DFT results

| formula | space group | case | method | calculated band gap [eV] |
|---|---|---|---|---|
| Au3Pt | P4/mmm | fixed NiAu3 cell | DFT-r2SCAN | 0.0 |
| ScGaAl2N4 | Cmmm | +2.4% uniaxial strain along [100] | PBE0 | 4.1 |
| Tl2PdF6 | Fm-3m | -0.75% uniaxial strain parallel to [110] | HSE03 | 2.7 |
| Ga5CuY | P4/mmm | - | LAK | 0.0 |